{"formula": "ZnSn2PbTe4", "sg": "P2/m, No. 10", "xc": "r2SCAN meta-GGA", "electronic density of states near the Fermi level (within about 0.2 eV) [states/eV per atom]": 0.159}
{"formula": "RuCu3Al3", "sg": "R3m", "xc": "SCAN", "electronic density of states near the Fermi level (within about 0.2 eV) [states/eV per atom]": 0.473}
{"formula": "HfRuNi4", "sg": "F-43m", "xc": "r2SCAN meta-GGA", "electronic density of states near the Fermi level (within about 0.2 eV) [states/eV per atom]": 1.103, "spin polarization near the Fermi level [%]": -65.16, "maximum local spin moment [Bohr magnetons]": 0.904}
{"formula": "CuCo2Hf2", "sg": "P4/mbm, No. 127", "xc": "AM05", "electronic density of states near the Fermi level (within about 0.2 eV) [states/eV per atom]": 0.968}
{"formula": "Rh2CoNiAl4", "sg": "P4/mmm", "xc": "DFT-LDA", "electronic density of states near the Fermi level (within about 0.2 eV) [states/eV per atom]": 0.415}
{"formula": "MnGeSe4", "sg": "C2/m, No. 12", "case": "constrained to the MnGeS4 lattice", "xc": "HSE06 hybrid DFT", "electronic density of states near the Fermi level (within about 0.2 eV) [states/eV per atom]": 0.169, "spin polarization near the Fermi level [%]": 49.04, "maximum local spin moment [Bohr magnetons]": 3.435}
{"formula": "FeIrLaB2", "sg": "I-4m2, No. 119", "case": "constrained to the ScIrFeB2 lattice", "xc": "r2SCAN meta-GGA", "electronic density of states near the Fermi level (within about 0.2 eV) [states/eV per atom]": 0.626}
{"formula": "BiCu2In2Sb", "sg": "P-4m2, No. 115", "case": "at 2 GPa", "xc": "optB88-vdW", "remark": "doubtful: the k-mesh, or the interpolation on it, may be too coarse", "electronic density of states near the Fermi level (within about 0.2 eV) [states/eV per atom]": 0.510}
{"formula": "Ni7W", "sg": "P-6m2, No. 187", "xc": "rVV10", "remark": "doubtful: the average over energy may be far from the value at the Fermi level itself, and can even change the other way", "electronic density of states near the Fermi level (within about 0.2 eV) [states/eV per atom]": 0.951}
{"formula": "Ir6VSc", "sg": "P4/mmm, No. 123", "case": "shear strain of +2.25% between the [100] and [001] directions", "xc": "GGA-PBEsol", "electronic density of states near the Fermi level (within about 0.2 eV) [states/eV per atom]": 0.756, "strain energy [meV/atom]": 5.430, "shearing stress [GPa]": 5.428}
{"formula": "Ca2Pt2GaSn3", "sg": "Cm", "xc": "HSE06 hybrid DFT", "electronic density of states near the Fermi level (within about 0.2 eV) [states/eV per atom]": 0.284}
{"formula": "Fe5Hf4Sc", "sg": "P4/mmm, No. 123", "xc": "MS-B86bl", "electronic density of states near the Fermi level (within about 0.2 eV) [states/eV per atom]": 0.238}
{"formula": "Ti5Mo4", "sg": "P-3m1", "case": "-1.2% biaxial strain in the (10-10) plane", "xc": "HSE06 hybrid DFT", "electronic density of states near the Fermi level (within about 0.2 eV) [states/eV per atom]": 0.749, "strain energy [meV/atom]": 3.796, "mean biaxial stress (tension positive) [GPa]": -3.235}
{"formula": "Zn2SnPbTe4", "sg": "C2/m, No. 12", "case": "constrained to the CdSnZn2Te4 lattice", "xc": "BLYP", "electronic density of states near the Fermi level (within about 0.2 eV) [states/eV per atom]": 0.245}
{"formula": "MoPtSe3Te", "sg": "Pm, No. 6", "xc": "r2SCAN+rVV10", "electronic density of states near the Fermi level (within about 0.2 eV) [states/eV per atom]": 0.505}
{"formula": "In2CuAu2Pd", "sg": "P3m1, No. 156", "xc": "vdW-DF2", "electronic density of states near the Fermi level (within about 0.2 eV) [states/eV per atom]": 0.254}
{"formula": "BiInS2", "sg": "C2/c, No. 15", "xc": "r2SCAN meta-GGA", "electronic density of states near the Fermi level (within about 0.2 eV) [states/eV per atom]": 0.149}
{"formula": "Sr2Au2Bi", "sg": "Cmmm", "xc": "HSEsol", "electronic density of states near the Fermi level (within about 0.2 eV) [states/eV per atom]": 0.229}
{"formula": "CoRuSc4", "sg": "I422, No. 97", "case": "at 4 GPa", "xc": "GGA-PBEsol", "electronic density of states near the Fermi level (within about 0.2 eV) [states/eV per atom]": 1.022}
{"formula": "La3Se2S", "sg": "Immm, No. 71", "xc": "GGA-PBEsol", "electronic density of states near the Fermi level (within about 0.2 eV) [states/eV per atom]": 0.579}
{"formula": "GaCu2AuLu4", "sg": "R-3m, No. 166", "xc": "r2SCAN+SOC", "electronic density of states near the Fermi level (within about 0.2 eV) [states/eV per atom]": 0.542}
{"formula": "Nb2TaN3", "sg": "Immm, No. 71", "xc": "WC", "electronic density of states near the Fermi level (within about 0.2 eV) [states/eV per atom]": 0.466}
{"formula": "Cr2Ti3C2N3", "sg": "I4mm, No. 107", "xc": "vdW-DF2", "electronic density of states near the Fermi level (within about 0.2 eV) [states/eV per atom]": 0.406, "spin polarization near the Fermi level [%]": 11.19, "maximum local spin moment [Bohr magnetons]": 2.561}
{"formula": "Cu2NbTi3", "sg": "P4/mmm, No. 123", "case": "under biaxial strain of -1.2% in the (100) plane", "xc": "vdW-DF-C09", "electronic density of states near the Fermi level (within about 0.2 eV) [states/eV per atom]": 1.416}
{"formula": "Nb2PdSe6", "sg": "C2/m, No. 12", "xc": "rev-vdW-DF2", "electronic density of states near the Fermi level (within about 0.2 eV) [states/eV per atom]": 0.543}
{"formula": "BaIrRhO6", "sg": "P312", "case": "at 2 GPa", "xc": "vdW-DF-C09", "remark": "doubtful: the average over energy may be far from the value at the Fermi level itself, and can even change the other way", "electronic density of states near the Fermi level (within about 0.2 eV) [states/eV per atom]": 0.646}
{"formula": "In4NSb3", "sg": "R3m", "xc": "GGA-PBEsol", "electronic density of states near the Fermi level (within about 0.2 eV) [states/eV per atom]": 0.196}
{"formula": "Ag2YbLiSb2", "sg": "P-3m1, No. 164", "case": "under biaxial strain of +1.5% in the (0001) plane", "xc": "r2SCAN+SOC", "remark": "doubtful: the average over energy may be far from the value at the Fermi level itself, and can even change the other way", "electronic density of states near the Fermi level (within about 0.2 eV) [states/eV per atom]": 1.775}
{"formula": "EuNi2In2", "sg": "C2/m", "xc": "r2SCAN meta-GGA", "electronic density of states near the Fermi level (within about 0.2 eV) [states/eV per atom]": 1.006, "spin polarization near the Fermi level [%]": 42.82, "VRH shear modulus G [GPa]": 28.70, "Young's modulus E in the Hill approximation [GPa]": 75.89, "maximum local spin moment [Bohr magnetons]": 6.802, "Poisson's ratio from the Hill-averaged bulk and shear moduli": 0.322}
{"formula": "PtTiSc", "sg": "P-62m, No. 189", "xc": "HSE06 hybrid DFT", "electronic density of states near the Fermi level (within about 0.2 eV) [states/eV per atom]": 0.377}
{"formula": "Co4RuMnSc2C2", "sg": "I4/mmm, No. 139", "xc": "r2SCAN meta-GGA", "electronic density of states near the Fermi level (within about 0.2 eV) [states/eV per atom]": 0.377, "spin polarization near the Fermi level [%]": 6.33, "maximum local spin moment [Bohr magnetons]": 2.702}
{"formula": "Ta2Nb3Ti2", "sg": "R-3m", "xc": "r2SCAN meta-GGA", "electronic density of states near the Fermi level (within about 0.2 eV) [states/eV per atom]": 1.634}